Simulation summary

| Compound | System | Functional | Remark | Result |
|---|---|---|---|---|
| amorphous SiO2 with 4.1 OH per nm² | C atom (in a molecule with no bond to the surface; bonded to H and 2 C; one of 4 alike) of intact adsorbed benzotriazole, coverage 0.69 per nm² | HSE06 ΔSCF on r2SCAN+rVV10 geometries | its lab check passed, but had no case like this; one small patch, and a learned potential made the glass; the surface is metastable, as it has a lower form | E$_B$(C 1s) (adsorbate-free surface E$_{vac}$ = 0, calibrated to one experimental line) 290.09 eV |
| bare Ru(0001) surface | C atom (bonded to H, 2 C and Ru, and to Ru of the surface; one of 2 alike) of intact adsorbed RuCp2, adsorbate coverage of 0.99 per nm² | r2SCAN ΔSCF on r2SCAN+rVV10 geometries | its lab check passed, but had no case like this; partly dissociated, with a bond stretched by over 18%; at best metastable, as a reacted form is lower | C 1s BE (vs. E$_F$, one-point calibration to experiment) 284.55 eV |
| p(2×2)-O/Ir(111) (0.25 ML, fcc hollow) | C atom (in C9H15Pt; bonded to 3 H and Pt; 4.0 Å above the adsorbate-free surface's top heavy atom; one of 2 alike) of the adsorbed product of the step Pt(MeCp)Me3 → C9H15Pt* + H* (Pt(MeCp)Me3 dissociates at a C-H bond of the ring's methyl), adsorbate coverage of 0.98 per nm² | RPBE ΔSCF on r2SCAN+rVV10 geometries | its lab check passed, but had no case like this; the product may have lower forms; a charge-transfer final state, so the main line may lie higher | C 1s BE (vs. E$_F$, one-point calibration to experiment) 283.99 eV |
| bare α-Al2O3(0001) | C atom (bonded to H, N and C; C-N 1.35 Å, C-C 1.40 Å) of intact adsorbed pyrrole, coverage 0.73 per nm² | PBEsol ΔSCF on r2SCAN+rVV10 geometries | - | E$_B$(C 1s) (adsorbate-free surface E$_{vac}$ = 0, calibrated to one experimental line) 291.00 eV |